With DD-r2SCAN, we obtain for a chromium-on-silicon substitution (CrSi) in low quartz (SiO<sub>2</sub>) (in its lowest form at each charge) (remark: the supercell may bias an open shell's anisotropy; not checked against measurements) a lowest diagonal component of the elastic dipole tensor in its principal axes, for charge state -1 and a Fermi level at the valence band edge (positive if it swells the crystal) of 1.4 eV, an intermediate principal component of the defect elastic dipole in charge state -1, Fermi energy at the valence-band maximum, positive for a defect that expands the host of 1.8 eV and a largest elastic dipole eigenvalue at charge -1, Fermi energy at the valence-band maximum (positive if the lattice expands) of 7.7 eV.
Calculations on Zr on Mo's site in alpha-MoSi2 [I4/mmm] with DFT (r2SCAN) (remark: not checked against measurements) yield a lowest principal value of the force dipole tensor (positive when it dilates the crystal) of 8.8 eV, an intermediate eigenvalue of the elastic dipole tensor (positive for lattice expansion) of 8.8 eV and a largest eigenvalue of the defect force-dipole tensor (positive when the defect expands the lattice) of 17.5 eV.
Calculations on the oxygen–phosphorus complex (OC–PSi) in 3C-SiC (in its lowest form at each charge) with hybrid DFT (HSE06) (remark: the pair may not be bound; not checked against measurements) yield a lowest diagonal component of the elastic dipole tensor in its principal axes, for charge state +3 and a Fermi level at the valence band edge (positive if it swells the crystal) of -7.0 eV, an intermediate principal component of the defect elastic dipole in charge state +3, Fermi energy at the valence-band maximum, positive for a defect that expands the host of -7.0 eV and a largest elastic dipole eigenvalue at charge +3, Fermi energy at the valence-band maximum (positive if the lattice expands) of 6.5 eV.
With DFT (r2SCAN), we obtain for Re on Ga's site in beta-Ga2O3 [C2/m] (in its lowest form at each charge) (remark: the supercell may bias an open shell's anisotropy; not checked against measurements) a lowest diagonal component of the elastic dipole tensor in its principal axes, for charge state +3 and a Fermi level at the valence band edge (positive if it swells the crystal) of 2.1 eV, an intermediate principal component of the defect elastic dipole in charge state +3, Fermi energy at the valence-band maximum, positive for a defect that expands the host of 9.1 eV and a largest elastic dipole eigenvalue at charge +3, Fermi energy at the valence-band maximum (positive if the lattice expands) of 9.6 eV.
Calculations on the copper–lithium complex (Cu<sub>Zn</sub>–Li<sub>i</sub>) in wurtzite ZnO [P6<sub>3</sub>mc] (in its lowest form at each charge) with hybrid DFT (HSE06) (remark: not checked against measurements) yield a P<sub>min</sub> (q = 0), lowest principal value of the elastic dipole tensor P<sub>ij</sub> (P > 0 for expansion) of 6.2 eV, a middle principal value of the elastic dipole tensor P<sub>ij</sub> at q = 0 (positive = expands the crystal) of 6.3 eV and a largest principal value of the elastic dipole tensor in charge state 0 (positive for lattice expansion) of 10.3 eV.
With DD-r2SCAN, we obtain for copper in an interstitial position (Cu<sub>i</sub>) in monoclinic HfO<sub>2</sub> (in its lowest form at each charge) (remark: not checked against measurements) a lowest diagonal component of the elastic dipole tensor in its principal axes, for charge state +1 and a Fermi level at the valence band edge (positive if it swells the crystal) of 2.9 eV, an intermediate principal component of the defect elastic dipole in charge state +1, Fermi energy at the valence-band maximum, positive for a defect that expands the host of 7.2 eV and a largest elastic dipole eigenvalue at charge +1, Fermi energy at the valence-band maximum (positive if the lattice expands) of 13.0 eV.
With hybrid DFT (HSE06), we obtain for an yttrium-on-lanthanum substitution (YLa) in hexagonal La<sub>2</sub>O<sub>3</sub> (in its lowest form at each charge) (remark: the supercell may bias an open shell's anisotropy; not checked against measurements) a lowest diagonal component of the elastic dipole tensor in its principal axes, for charge state -1 and a Fermi level at the valence band edge (positive if it swells the crystal) of -3.1 eV, an intermediate principal component of the defect elastic dipole in charge state -1, Fermi energy at the valence-band maximum, positive for a defect that expands the host of -1.5 eV and a largest elastic dipole eigenvalue at charge -1, Fermi energy at the valence-band maximum (positive if the lattice expands) of -1.1 eV.
With DD-r2SCAN, we obtain for the oxygen–vacancy complex (ON–VN) in hexagonal GaN (in its lowest form at each charge) (remark: not checked against measurements) a lowest diagonal component of the elastic dipole tensor in its principal axes, for charge state +1 and a Fermi level at the valence band edge (positive if it swells the crystal) of -5.4 eV, an intermediate principal component of the defect elastic dipole in charge state +1, Fermi energy at the valence-band maximum, positive for a defect that expands the host of -4.0 eV and a largest elastic dipole eigenvalue at charge +1, Fermi energy at the valence-band maximum (positive if the lattice expands) of 4.9 eV.
With DFT (r2SCAN), we obtain for a Bi atom occupying an Al lattice site in sapphire (Al2O3) (charge-state-specific ground-state geometry) (remark: the supercell may bias an open shell's anisotropy; not checked against measurements) a lowest diagonal component of the elastic dipole tensor in its principal axes, for charge state +1 and a Fermi level at the valence band edge (positive if it swells the crystal) of 23.8 eV, an intermediate principal component of the defect elastic dipole in charge state +1, Fermi energy at the valence-band maximum, positive for a defect that expands the host of 24.4 eV and a largest elastic dipole eigenvalue at charge +1, Fermi energy at the valence-band maximum (positive if the lattice expands) of 24.4 eV.
With DFT (r2SCAN), we obtain for Ru on Ni's site in MnP-type NiSi [Pnma] (remark: not checked against measurements) a lowest principal value of the force dipole tensor (positive when it dilates the crystal) of 3.3 eV, an intermediate eigenvalue of the elastic dipole tensor (positive for lattice expansion) of 5.1 eV and a largest eigenvalue of the defect force-dipole tensor (positive when the defect expands the lattice) of 8.1 eV.
With DFT (r2SCAN), we obtain for a substitutional niobium impurity (NbC) in diamond (C) (in its lowest form at each charge) a P<sub>min</sub> (q = 0), lowest principal value of the elastic dipole tensor P<sub>ij</sub> (P > 0 for expansion) of 40.3 eV, a middle principal value of the elastic dipole tensor P<sub>ij</sub> at q = 0 (positive = expands the crystal) of 40.3 eV and a largest principal value of the elastic dipole tensor in charge state 0 (positive for lattice expansion) of 50.3 eV.
With DFT (r2SCAN), we obtain for a titanium-on-cobalt substitution (TiCo) in B20 CoSi [P2<sub>1</sub>3] (remark: not checked against measurements) a lowest principal value of the force dipole tensor (positive when it dilates the crystal) of 14.0 eV, an intermediate eigenvalue of the elastic dipole tensor (positive for lattice expansion) of 14.0 eV and a largest eigenvalue of the defect force-dipole tensor (positive when the defect expands the lattice) of 20.0 eV.
Calculations on a silicon vacancy (VSi) in zircon (ZrSiO<sub>4</sub>) (in its lowest form at each charge) with DFT (r2SCAN) (remark: not checked against measurements) yield a lowest diagonal component of the elastic dipole tensor in its principal axes, for charge state -4 and a Fermi level at the valence band edge (positive if it swells the crystal) of 17.6 eV, an intermediate principal component of the defect elastic dipole in charge state -4, Fermi energy at the valence-band maximum, positive for a defect that expands the host of 17.6 eV and a largest elastic dipole eigenvalue at charge -4, Fermi energy at the valence-band maximum (positive if the lattice expands) of 29.8 eV.
With DD-r2SCAN, we obtain for a molybdenum-on-germanium substitution (MoGe) in rutile GeO<sub>2</sub> [P4<sub>2</sub>/mnm] (in its lowest form at each charge) (remark: the supercell may bias an open shell's anisotropy; not checked against measurements) a P<sub>min</sub> (q = 0), lowest principal value of the elastic dipole tensor P<sub>ij</sub> (P > 0 for expansion) of 8.7 eV, a middle principal value of the elastic dipole tensor P<sub>ij</sub> at q = 0 (positive = expands the crystal) of 11.9 eV and a largest principal value of the elastic dipole tensor in charge state 0 (positive for lattice expansion) of 17.7 eV.
With hybrid DFT (HSE06), we obtain for a titanium vacancy (VTi) in anatase TiO<sub>2</sub> [I4<sub>1</sub>/amd] (in its lowest form at each charge) (remark: not checked against measurements) a lowest diagonal component of the elastic dipole tensor in its principal axes, for charge state -4 and a Fermi level at the valence band edge (positive if it swells the crystal) of -1.9 eV, an intermediate principal component of the defect elastic dipole in charge state -4, Fermi energy at the valence-band maximum, positive for a defect that expands the host of 18.4 eV and a largest elastic dipole eigenvalue at charge -4, Fermi energy at the valence-band maximum (positive if the lattice expands) of 18.4 eV.
With hybrid DFT (HSE06), we obtain for a chromium-on-boron substitution (CrB) in BN [F-43m] (in its lowest form at each charge) (remark: not checked against measurements) a P<sub>min</sub> (q = 0), lowest principal value of the elastic dipole tensor P<sub>ij</sub> (P > 0 for expansion) of 21.5 eV, a middle principal value of the elastic dipole tensor P<sub>ij</sub> at q = 0 (positive = expands the crystal) of 22.7 eV and a largest principal value of the elastic dipole tensor in charge state 0 (positive for lattice expansion) of 34.1 eV.
Calculations on the arsenic–oxygen complex (As<sub>Ge</sub>–O<sub>i</sub>) in diamond-cubic Ge [Fd-3m] (in its lowest form at each charge) with hybrid DFT (HSE06) yield a lowest diagonal component of the elastic dipole tensor in its principal axes, for charge state +1 and a Fermi level at the valence band edge (positive if it swells the crystal) of 2.8 eV, an intermediate principal component of the defect elastic dipole in charge state +1, Fermi energy at the valence-band maximum, positive for a defect that expands the host of 3.5 eV and a largest elastic dipole eigenvalue at charge +1, Fermi energy at the valence-band maximum (positive if the lattice expands) of 14.6 eV.
Calculations on fluorine in an interstitial position (F<sub>i</sub>) in InGaZnO<sub>4</sub> [P2/m] (with its cations ordered, in its lowest form at each charge) with DFT (r2SCAN) (remark: the same atoms are lower as another defect; the supercell may bias an open shell's anisotropy; not checked against measurements) yield a lowest diagonal component of the elastic dipole tensor in its principal axes, for charge state +1 and a Fermi level at the valence band edge (positive if it swells the crystal) of 8.0 eV, an intermediate principal component of the defect elastic dipole in charge state +1, Fermi energy at the valence-band maximum, positive for a defect that expands the host of 13.3 eV and a largest elastic dipole eigenvalue at charge +1, Fermi energy at the valence-band maximum (positive if the lattice expands) of 14.1 eV.
With DFT (r2SCAN), we obtain for a substitutional copper impurity (CuSi) in Si-I (in its lowest form at each charge) (remark: the spin is unsure) a lowest diagonal component of the elastic dipole tensor in its principal axes, for charge state -1 and a Fermi level at the valence band edge (positive if it swells the crystal) of -11.1 eV, an intermediate principal component of the defect elastic dipole in charge state -1, Fermi energy at the valence-band maximum, positive for a defect that expands the host of 1.5 eV and a largest elastic dipole eigenvalue at charge -1, Fermi energy at the valence-band maximum (positive if the lattice expands) of 1.5 eV.
With DFT (r2SCAN), we obtain for an osmium-on-silicon substitution (OsSi) in beta-Si<sub>3</sub>N<sub>4</sub> [P6<sub>3</sub>/m] (in its lowest form at each charge) (remark: not checked against measurements) a P<sub>min</sub> (q = 0), lowest principal value of the elastic dipole tensor P<sub>ij</sub> (P > 0 for expansion) of 4.2 eV, a middle principal value of the elastic dipole tensor P<sub>ij</sub> at q = 0 (positive = expands the crystal) of 14.4 eV and a largest principal value of the elastic dipole tensor in charge state 0 (positive for lattice expansion) of 15.5 eV.
Calculations on a tungsten-on-zirconium substitution (WZr) in monoclinic ZrO<sub>2</sub> (in its lowest form at each charge) with DD-r2SCAN (remark: the supercell may bias an open shell's anisotropy; not checked against measurements) yield a lowest diagonal component of the elastic dipole tensor in its principal axes, for charge state +1 and a Fermi level at the valence band edge (positive if it swells the crystal) of -11.1 eV, an intermediate principal component of the defect elastic dipole in charge state +1, Fermi energy at the valence-band maximum, positive for a defect that expands the host of -6.1 eV and a largest elastic dipole eigenvalue at charge +1, Fermi energy at the valence-band maximum (positive if the lattice expands) of -3.7 eV.
With DFT (r2SCAN), we obtain for interstitial P in CaF2 [Fm-3m] (in the lowest form on its migration path) (remark: a rival form or path lies close; not checked against measurements) a lowest diagonal component of the elastic dipole tensor in its principal axes, for charge state -1 and a Fermi level at the valence band edge (positive if it swells the crystal) of 16.5 eV, an intermediate principal component of the defect elastic dipole in charge state -1, Fermi energy at the valence-band maximum, positive for a defect that expands the host of 19.4 eV and a largest elastic dipole eigenvalue at charge -1, Fermi energy at the valence-band maximum (positive if the lattice expands) of 24.2 eV.
Calculations on Cl on O's site next to a vacancy of O in cubic Sc2O3 [Ia-3] (in the lowest form on its migration path) with DFT-PBEsol (remark: a rival form or path lies close; not checked against measurements) yield a lowest diagonal component of the elastic dipole tensor in its principal axes, for charge state +3 and a Fermi level at the valence band edge (positive if it swells the crystal) of 7.5 eV, an intermediate principal component of the defect elastic dipole in charge state +3, Fermi energy at the valence-band maximum, positive for a defect that expands the host of 17.3 eV and a largest elastic dipole eigenvalue at charge +3, Fermi energy at the valence-band maximum (positive if the lattice expands) of 19.6 eV.
Calculations on phosphorus in an interstitial position (P<sub>i</sub>) in cubic AlAs (in the lowest form on its migration path) with DFT (r2SCAN) (remark: not checked against measurements) yield a lowest diagonal component of the elastic dipole tensor in its principal axes, for charge state -1 and a Fermi level at the valence band edge (positive if it swells the crystal) of 1.7 eV, an intermediate principal component of the defect elastic dipole in charge state -1, Fermi energy at the valence-band maximum, positive for a defect that expands the host of 11.6 eV and a largest elastic dipole eigenvalue at charge -1, Fermi energy at the valence-band maximum (positive if the lattice expands) of 14.9 eV.
With hybrid DFT (HSE06), we obtain for a phosphorus-on-aluminum substitution (PAl) in wurtzite AlN (in its lowest form at each charge) (remark: not checked against measurements) a lowest diagonal component of the elastic dipole tensor in its principal axes, for charge state -2 and a Fermi level at the valence band edge (positive if it swells the crystal) of 9.5 eV, an intermediate principal component of the defect elastic dipole in charge state -2, Fermi energy at the valence-band maximum, positive for a defect that expands the host of 13.1 eV and a largest elastic dipole eigenvalue at charge -2, Fermi energy at the valence-band maximum (positive if the lattice expands) of 23.7 eV.
With hybrid DFT (HSE06), we obtain for a hafnium-on-yttrium substitution (HfY) in cubic Y<sub>2</sub>O<sub>3</sub> [Ia-3] (in its lowest form at each charge) (remark: the supercell may bias an open shell's anisotropy; not checked against measurements) a P<sub>min</sub> (q = 0), lowest principal value of the elastic dipole tensor P<sub>ij</sub> (P > 0 for expansion) of -6.9 eV, a middle principal value of the elastic dipole tensor P<sub>ij</sub> at q = 0 (positive = expands the crystal) of -4.4 eV and a largest principal value of the elastic dipole tensor in charge state 0 (positive for lattice expansion) of -2.3 eV.